Computed values

Crystal	Symmetry	System	Method	Remark	Result
OSnSr2	Cmcm, No. 63	-	HSEsol	-	magnetization M 0.00 μ_B/atom
Br2Eu	Pa-3, No. 205	-	r²SCAN+rVV10	the magnetic order is undecided	maximum local magnetic moment 6.90 Bohr magnetons; magnetization 0.81 T
Mg3Ga2Te4O18	P321	-	r2SCAN meta-GGA	-	magnetization M 0.00 μ_B/atom
BiO3Tl	Pcca, No. 54	-	r²SCAN+rVV10	-	E_form -1.04 eV per atom
Na2Nb2MoO6	C2221	-	G0W0 with spin-orbit coupling	-	calculated Eg 2.06 eV
Ag3BiCu3O8(011) surface	C2/m, No. 12	slab: large	r2SCAN meta-GGA	-	r²SCAN adsorption energy of O 2.96 eV; OOH adsorption energy using the regularized-restored SCAN (r²SCAN) functional 4.49 eV; atomic oxygen adsorption energy minus OOH adsorption energy from the r²SCAN meta-GGA -1.53 eV
BaFe4B4	P42/n	-	GGA-PBEsol	-	crystallographic density Dx 6.87 g/cm³; formation energy ΔEcp relative to the most competing phases 193 meV per atom; total density of states (TDOS) at EF 0.46 per eV per atom
TiNb3C4	Cmmm	-	r2SCAN meta-GGA	-	shear modulus μ 213 GPa; E 517 GPa
Ba3Ta2VO9	P-3m1	-	HSE06 hybrid DFT	-	calculated Eg 1.79 eV
LiO8Ti4Zn	F-43m, No. 216	-	r2SCAN meta-GGA	-	crystallographic density Dx 4.36 g/cm³; formation energy ΔEcp relative to the most competing phases 65 meV per atom; atomization energy per atom 6.09 eV per atom; total density of states (TDOS) at EF 0.46 per eV per atom
MgSb2Sc2Te	Immm, No. 71	-	r2SCAN meta-GGA	-	average volume per atom 26.1 Å3/atom
Y3IrS6	Ia-3	-	r2SCAN meta-GGA	-	average volume per atom 23.3 Å3/atom